formula & symmetry & method & net moment [μB/atom] \\
\hline
CsAuI2 & P63/mmc & HSE06+D3 & 0.00 \\
MgCd$_2$As$_2$ & P$\bar{3}$m1 & r²SCAN+rVV10 & 0.00 \\
IrBe$_2$Al & Fm$\bar{3}$m & r²SCAN & 0.00 \\
CsRb2Hf3Ge3TaO16 & Cm & r²SCANh & 0.00 \\